Compound	Symmetry	System	Functional	Remark	Result
YNbSe4 (yttrium niobium selenide)	#15	+1% biaxial strain in the (010) plane	r²SCAN	-	energy relative to the unstrained cell 1.938 meV/atom; mean in-plane stress, positive in tension 1.247 GPa
SrHg2Ga2	I4/mmm	-	HSE12s	-	volume 25 Å³ per atom
Co4Pd intermetallic	#12	-	EAM (force field)	-	volume 12 Å³ per atom
A15 V3As	#223	-	HSE06	without LO-TO splitting	top optical phonon 299 cm⁻¹
ordered Ta0.5Nb0.5Pd	#99	-	rev-vdW-DF2	-	volume 16 Å³ per atom
Be2Cd2SeTe3	Fmm2	-	r²SCAN	-	density 5.428 g/cm³; mean distance to the nearest neighbour 2.467 Å; lattice constant a 8.313 Å; lattice constant b 8.388 Å; lattice constant c 12.36 Å; mean distance from the Be site to its 4 nearest neighbours 2.454 Å
Zn2SnTe4 (zinc tin telluride)	#82	-	r²SCAN+D3(BJ)	-	lowest optical phonon at the zone centre (negative if imaginary) 53.58 cm⁻¹
CaPd2Sb (calcium palladium antimonide)	#166	-	PET-OMAD-S (machine-learned potential)	-	lowest optical phonon at the zone centre (negative if imaginary) 58.95 cm⁻¹